Simulation summary

Formula  Method  Remark  Result
amorphous Hf61Nb39 oxide  r2SCAN+rVV10  a learned potential made the glass  density d 7.20 g/cm3
non-crystalline Ir<sub>18</sub>Ni<sub>64</sub>P<sub>18</sub>  r2SCAN  a learned potential made the glass  density d 11.1 g/cm3
Ge<sub>15</sub>Se<sub>39</sub>Te<sub>46</sub> glass  r2SCAN+rVV10  a learned potential made the glass  volumetric mass density 4.973 g/cm3; Young's modulus 17.120 GPa; average coordination number Z 2.373; avg. bond length 2.564 Å; formation energy E<sub>f</sub> -0.019 eV per atom
Si<sub>0.9</sub>Ba<sub>0.1</sub>O<sub>1.9</sub> glass  r2SCAN+rVV10  a learned potential made the glass  density d 2.68 g/cm3